formula	symmetry	case	method	remark	result
body-centered cubic V	-	substitutional Y (Y_{V}), on 1 of 32 sublattice sites	DFT-r2SCAN	-	cell length a 3.014 Å; mean dopant–neighbour distance over the 8 closest atoms 2.765 Å; volume change per atom 2.851 %
tetragonal AgBaMg(100) surface	I4/mmm	7.1-Å-thick slab	DFT (LDA)	-	workfunction 2.95 eV
rock salt SY	Fm3̄m	-	DFT-HSE06	-	density of states within about 0.2 eV of the Fermi energy 0.406 states/eV per atom; avg. Fermi velocity v_F 9.687 10⁵ m/s
orthorhombic InRh₃(100) surface	Pmmn	6.8-Å-thick slab	rMS-RPBEl	doubtful: it includes the strain energy of another functional's geometry	E_surf 1.46 J/m²
orthorhombic CaMoO₃	Pnma	-	DFT-HSE06	doubtful: the cells may differ in a second way, such as a distortion that only some of them made, so their differences needn't come from the stated change	density of states within about 0.4 eV of the Fermi energy 0.383 states/eV per atom
tetragonal Al₂LaPd₂	P4/nmm	Ag-on-Pd substitution (Ag_{Pd}) (4-fold site), on 1 of 16 sublattice sites	DFT-HSE06	-	density of states within about 0.4 eV of the Fermi energy 0.596 states/eV per atom
Hf8C4N	R-3m	Bi substituting for Hf (3-fold site), 1 in 16	SCAN+rVV10	doubtful: it includes the strain energy of another functional's geometry	energy of substitution 4.15 eV
hexagonal AsHfOs(101̄0) surface	P6̄2m	22.5-Å-thick slab	DFT-PBEsol	-	workfunction 3.93 eV
tetragonal Al₂CaTe₄	P4/nbm	-	DFT-HSE06	-	calculated E_gap 1.98 eV
orthorhombic BaCaP₂Zn	Cmc2₁	-	DFT-PBEsol	without LO-TO splitting	maximum zone-center phonon frequency (no LO-TO splitting) 289 cm⁻¹
rhombohedral C₃Nb₂Zr₂	R3m	-	DFT-PBEsol	-	density of states within about 0.4 eV of the Fermi energy 0.486 states/eV per atom
Cd2CuP2O8	P-1	(001) surface, 13.0 Å film	DFT (LDA)	doubtful	workfunction 6.12 eV
monoclinic MoO₄Zn	C2/c	-	MACE-MPA-0 (machine-learned potential)	-	Debye temperature from elastic wave velocities 357.6 K
rhombohedral Sc₂Te₃	R3̄c	-	DFT (LDA)	doubtful: the gap is so narrow that the bands may be crossed or inverted	calculated E_gap 0.11 eV
orthorhombic Ag₂GeK₂S₄(001) surface	Fddd	20.7-Å-thick slab	DFT-HSE06	-	calculated E_gap 3.01 eV
cubic Ni	Fm3̄m	substitutional Cr (Cr_{Ni}), on 1 of 27 sublattice sites	optB88-vdW	doubtful: it includes the strain energy of another functional's geometry	energy of substitution 0.10 eV
tetragonal ordered TiIn₀.₅Al₀.₅(110) surface	P4/mmm	6.1-Å-thick slab	v2-sregTM	-	workfunction 4.17 eV
Bi2S2Se	-	Br substituting for Se in a sheet, 1 in 7	rMS-RPBEl	-	workfunction 4.56 eV
tetragonal BaO₆SnTi₂	P4mm	Cl-on-O substitution (Cl_{O}) (site 4 of 4), on 1 of 24 sublattice sites	SevenNet-0 (machine-learned potential)	doubtful: it relaxed to a cell whose proportions differ from the given one's by over 8%	energy of substitution 2.28 eV
hexagonal AgBa₂LiP₂	P6̄m2	Pd-on-Li substitution (Pd_{Li}), on 1 of 4 sublattice sites	DFT-r2SCAN	-	cell length a 4.458 Å; unit-cell edge length c 8.978 Å; mean dopant–neighbour distance over the 3 closest atoms 2.569 Å; volume change per atom -0.598 %
HfZr2TiTe8	P2/m	sheet, 1 layer	HSE06+D3(BJ)	doubtful	density of states within about 0.2 eV of the Fermi energy 0.171 states/eV per atom
Pt2Ni5	C2/m	(100) surface, 11.9 Å film	DFT-HSE06	-	density of states within about 0.2 eV of the Fermi energy 0.218 states/eV per atom; spin polarization around the Fermi energy 5.79 %; maximum atom-resolved spin moment 1.265 μ_B
orthorhombic CuGa₈Mg₂	Cmmm	Cd-on-Ga substitution (Cd_{Ga}) (site 1 of 3), on 1 of 24 sublattice sites	N12	doubtful: it includes the strain energy of another functional's geometry	energy of substitution 0.28 eV
trigonal Ga₂Y₃Zn(101̄0) surface	P3̄m1	12.9-Å-thick slab	DFT-PBEsol	-	workfunction 3.36 eV